Computed values

When orthorhombic KFeF₃ (Cmmm) is calculated with r2SCAN+U, the bulk modulus B_0 is 78 GPa.

When tetragonal Ba₂InO₄ (I4/mmm) is calculated with r2SCAN, the bulk modulus B_0 is 96 GPa.

We ran r2SCAN on Ti2Al3C4 (P63/mmc) and found that its bulk modulus B_0 is 205 GPa.

We ran r2SCAN on rhombohedral Pd₃AuGa₄ (R3) and found that its bulk modulus B_0 is 138 GPa.